DFT-r2SCAN run on melt-quenched amorphous InGaZnO₄ (quench rate 3 K/ps), O atom (bonded to 2 Ga and 1 Zn; 2.63 Å from the defect) at interstitial H (charge -1; as H on metal; nearest metals Zn at 1.8 Å, In at 2.0 Å, Zn at 2.1 Å, Ga at 3.1 Å and Ga at 3.4 Å) (remark: not checked against measurements; a learned potential made the glass; usually not the lowest form at this charge; includes a lasting rearrangement of the glass; without the cell's charged background, about 0.2 eV higher per unit of positive charge; with the core hole its sign may differ) finished: initial-state contribution to the O 1s binding energy shift from the average over O atoms in the defect-free film = 0.14 eV, O 1s binding energy shift without final-state effects, relative to the same atom in the absence of the defect = -0.31 eV